- GeS2 (space group I-42d, no. 122), (110) surface, terminated by a half-occupied layer of Ge over S: DFT (r2SCAN) E_surf 0.49 J/m^2
- AlB2-type GdB2, (10-10) surface, terminated by a half-occupied layer of Gd over B: DFT (r2SCAN) E_surf 2.06 J/m^2
- Ba2SiTe2Se2 (space group P2_1/m, no. 11), (001) surface, terminated by Ba over Te: r2SCAN+rVV10 E_surf 0.45 J/m^2
- Ni2Ge(BO3)2 (space group R-3, no. 148), (0001) surface, terminated by a half-occupied layer of Ge over BO3: r2SCAN+U+rVV10 E_surf 0.13 J/m^2